Calculations on YPd2In [Fm-3m] with PBEsol yield an energy of formation of -0.8 eV/atom.

Calculations on W3Ta [P42/mmc] with r²SCAN yield a computed band gap of 0.0 eV.

Calculations on InGa2AlAs4 [P-4m2] (on the lattice of InGa2AlP4) with PBE+D3 yield a hole mass (harmonic mean over directions) of 0.153 m_e.

Calculations on alpha-LiAlO2 [R-3m] with r²SCAN yield a hole mass (harmonic mean over directions) of 1.762 m_e.

With WC, we obtain for CaBe2As2 [P-3m1] a mean electron mass of 0.39 m_e.

With r²SCAN, we obtain for D022 vanadium trialuminide (-2.4% uniaxial strain along [110], other dimensions held) (remark: without LO-TO splitting) a top optical phonon of 445 cm-1.

With PBEsol, we obtain for TaW2Mo [F-43m] a computed band gap of 0.0 eV.

With PET-OMAD-S (machine-learned potential), we obtain for InSc2N3 [P3m1] a shear modulus (Hill average) of 45.75 GPa, a Young's modulus (Hill average) of 123.7 GPa, an elastic constant C11 of 217.5 GPa, an elastic constant C12 of 108.9 GPa, an elastic constant C13 of 93.39 GPa and an elastic constant C33 of 222.0 GPa.

With PBEsol, we obtain for HT-LCO a lattice constant a of 2.815 Å, a lattice constant c of 13.82 Å, a density of 5.143 g/cm³, a mean distance to the nearest neighbour of 1.952 Å, a shortest distance from Co to its first shell of neighbours of 1.908 Å and a longest distance from Co to its first shell of neighbours of 1.908 Å. In experiments on LiCoO2 (R-3m), a = 2.82, c = 14.06 Å (layered) and the density is 5.05 g/cm³ (layered rhombohedral).

With optB88-vdW, we obtain for alpha-Ta2C [P-3m1] (remark: doubtful) a mean Fermi velocity of 3.992 10⁵ m/s.

With LDA, we obtain for CdZnSSe [P3m1] a volume of 23 Å³/atom.

Calculations on LaRh2B2C [I4/mmm] with PBEsol yield a volume of 13 Å³/atom.